According to hybrid DFT (HSE06), the (100) surface of Hg2Zn3Se5 in Imm2 (8.2 Å film) has a computed band gap of 2.1 eV. According to HSE12s, the (100) facet of ZnNi₂Mn in I4/mmm, no. 139 (slab thickness = 3.7 Å) has a computed band gap of 0.0 eV.